Simulation summary

rutile TiO2 with 2 Al_Ti and 1 V_O per 16-f.u. cell, lowest arrangement found, (101) film clamped to the lattice of RuO2, space group P1, the ideal rutile cell's axes by PBEsol on r2SCAN+rVV10 geometries (remark: not checked against measurements; the rutile cell can't hold a distortion that may lower it; for one orientation of the dopants) => mean Born effective charge Z*_aa of Al 3.96 e, average Born dynamical charge of Al along b 3.87 e, average c-axis Born charge of aluminum 3.46 e, mean Born effective charge Z*_aa of Ti 5.67 e, average Born dynamical charge of Ti along b 5.45 e, average c-axis Born charge of titanium 7.10 e
(Al + F)-doped rutile TiO2 (8-f.u. cell, 1 Ti replaced with Al, 1 O replaced with F), lowest arrangement found, (101) film clamped to the lattice of MoO2, space group P1, the ideal rutile cell's axes by PBEsol on r2SCAN+rVV10 geometries (remark: not checked against measurements; for one orientation of the dopants) => mean Born effective charge Z*_aa of Al 3.47 e, average Born dynamical charge of Al along b 3.63 e, average c-axis Born charge of aluminum 3.85 e, mean Born effective charge Z*_aa of Ti 4.97 e, average Born dynamical charge of Ti along b 5.30 e, average c-axis Born charge of titanium 6.78 e
rutile TiO2 with 2 Al for Ti and 1 O vacancy in 8 formula units, lowest arrangement found, (110) film clamped to the lattice of RuO2, space group Cm, the ideal rutile cell's axes a ≤ b by PBEsol on r2SCAN+rVV10 geometries (remark: not checked against measurements) => mean Born effective charge Z*_aa of Al 3.49 e, average Born dynamical charge of Al along b 3.49 e, average c-axis Born charge of aluminum 3.51 e, mean Born effective charge Z*_aa of Ti 5.27 e, average Born dynamical charge of Ti along b 5.27 e, average c-axis Born charge of titanium 6.03 e
Ruddlesden-Popper Sr4Ti3O10 with 2 La_Sr + 2 Al_Ti in a supercell of 2 formula units, lowest arrangement found, stress-free, space group C2, the ideal Ruddlesden-Popper cell's axes a ≤ b by PBEsol on r2SCAN+rVV10 geometries (remark: not checked against measurements) => mean Born effective charge Z*_aa of Al 3.77 e, average Born dynamical charge of Al along b 3.77 e, average c-axis Born charge of aluminum 3.44 e, mean Born effective charge Z*_aa of Ti 6.24 e, average Born dynamical charge of Ti along b 6.24 e, average c-axis Born charge of titanium 5.42 e
rutile TiO2 with 2 Al_Ti and 1 V_O per 16-f.u. cell, lowest arrangement found, (110) film at -2% biaxial strain, space group Fmm2, the ideal rutile cell's axes a ≤ b by PBEsol on r2SCAN+rVV10 geometries (remark: not checked against measurements; the rutile cell can't hold a distortion that may lower it; for one orientation of the dopants) => mean Born effective charge Z*_aa of Al 3.89 e, average Born dynamical charge of Al along b 3.89 e, average c-axis Born charge of aluminum 3.43 e, mean Born effective charge Z*_aa of Ti 5.33 e, average Born dynamical charge of Ti along b 5.33 e, average c-axis Born charge of titanium 6.94 e